Simulation summary

When Li7Co4O12 (C2) is calculated with r²SCAN+U, the volume is 8.3 Å^3/atom.
We ran r²SCAN+U on Li2Ni3F8 (Pmna) and found that its volume is 11.1 Å^3/atom.
When Ti5B4S3 (P-6m2) is calculated with DFT (PBE), the volume is 11.5 Å^3/atom.
We ran DFT (r2SCAN) on Li4SeO5 (I4/m) and found that its volume is 8.4 Å^3/atom.